Simulation summary

Ga$_\text{Al}^{0}$ (10-fold site) in tetragonal Ca-Ga-Al compound Ca$_{2}$Ga$_{2}$Al$_{5}$ in P4/mmm (36-atom cell) was studied in SOGGA, where its density of states within about 0.4 eV of the Fermi energy equals 0.328 states/eV per atom. Within HSE03, the (010) surface of Ga4BNP4 in Cm (3.6 Å film) is found to have a calculated lowest direct band-gap energy E$_{dir}$ of 2.442 eV. A (010) slab of orthorhombic ZrSSe in Pnma (3.8 Å film) was studied in PBEsol, where its γ$_{surf}$ equals 0.58 J/m2. Within PBEsol, monoclinic Rh$_{2}$AsBi in P2$_{1}$/c is found to have a heat of formation of -0.36 eV per atom. Within EV93, a (100) slab of monoclinic Cd$_{3}$Zn$_{3}$S$_{4}$Se$_{2}$ in C2 (6.0 Å film) is found to have an ionisation energy of 5.55 eV. In$_\text{Sc}^{0}$ (site 2 of 2) in trigonal scandium indium aluminum nitride (ScInAl$_{2}$N$_{4}$) in P3m1 (48-atom cell, from the pure elements) was studied in r2SCAN, where its formation enthalpy equals 3.62 eV. Within r²SCAN+D3(BJ), Hf2SnS6 in P-31m is found to have a heat of formation of -1.40 eV per atom. Within HSE06, a (11-20) slab of rhombohedral chromium aluminum fluoride (CrAlF$_{6}$) in R-3 (7.4 Å film) is found to have an ionisation energy of 10.11 eV. Cl$_\text{F}$ (site 1 of 2) in a sheet of palladium tantalum fluoride (PdTaF$_{6}$) (1 in 24) was studied in PBEsol, where its workfunction equals 6.05 eV. A (11-20) slab of trigonal sodium strontium oxide (Na$_{2}$SrO$_{2}$) in P-3m1 (11.2 Å film) was studied in HSE06, where its calculated band-gap energy equals 3.03 eV. The (100) surface of BaScSn in P4/nmm (5.0 Å film) was studied in HSE06, where its calculated band-gap energy equals 0.00 eV. A (100) slab of tetragonal niobium nitride (Nb$_{4}$N$_{5}$) in I4/m (13.7 Å film) was studied in HISS+SOC, where its calculated band-gap energy equals 0.00 eV. Within HSE06, a (100) film of CaZn2GaSi (about 8 Å thick (on the ordered crystal's own axes), with La for the outermost Ca) (remark: doubtful) is found to have a density of states within about 0.2 eV of the Fermi energy of 0.155 states/eV per atom. A sheet of In3GaSe3S in Pm (2 layers) was studied in rVV10 (remark: doubtful), where its E$_{vac}$ − E$_{CBM}$ equals 4.89 eV. Mg substituting for Mn in LaMnAl3 in R-3m (1 in 7) was studied in r2SCAN, where its substitution energy equals 2.70 eV. Within MS1, a (110) slab of tetragonal Ti-Ru compound Ti$_{5}$Ru in P4/mmm (8.5 Å film) is found to have a workfunction of 4.06 eV. Within HSE06, Fe$_\text{Cu}$ (4-fold site) in rhombohedral manganese copper selenide (Mn$_{3}$Cu$_{3}$Se$_{8}$) in R-3m (1 in 6) is found to have a total magnetization of the cell of 23.04 μ_B and a maximum atom-resolved spin moment of 3.871 μ_B. Within mBEEF, hexagonal SrRh$_{6}$Ge$_{3}$Si in P-6m2 is found to have a density of states within about 0.4 eV of the Fermi energy of 0.384 states/eV per atom. Within r²SCAN+rVV10, Vac$_\text{La}^{0}$ in rhombohedral calcium lanthanum cobalt oxide (CaLa$_{2}$CoO$_{6}$) in R-3 (30-atom cell) (remark: doubtful: the run may have ended in a false, metastable or unconverged electronic or spin state) is found to have a density of states within about 0.4 eV of the Fermi energy of 0.311 states/eV per atom, a spin polarization around the Fermi energy of -98.31 % and a maximum atom-resolved spin moment of 1.450 μ_B. P$_\text{S}$ (next to 1 Hf and 2 V) in a sheet of Hf$_{2}$VS$_{4}$Te$_{2}$ (1 in 12) was studied in r2SCAN, where its lattice constant a equals 3.563 Å, its b lattice parameter equals 19.28 Å, its thickness t measured between outermost atomic centres equals 3.729 Å, its mean distance between the dopant and its 3 nearest neighbours equals 2.411 Å and its relative change in area per atom equals -0.533 %. Fe substituting for Bi in Y3Bi2S in P-3m1 (1 in 8) was studied in PBEsol, where its density of states within about 0.4 eV of the Fermi energy equals 0.473 states/eV per atom. Within PBEsol, a (11-20) slab of rhombohedral Pb$_{4}$CdS$_{3}$Se$_{2}$ in R3m (8.3 Å film) is found to have a γ$_{surf}$ of 0.33 J/m2. monoclinic Ca-Pd-In compound Ca$_{2}$Pd$_{2}$In in C2/c was studied in HSE06, where its heat of formation equals -0.83 eV per atom. monoclinic Sc$_{4}$GeAs$_{2}$Se in P2/m was studied in r²SCAN+SOC, where its density of states within about 0.4 eV of the Fermi energy equals 0.192 states/eV per atom.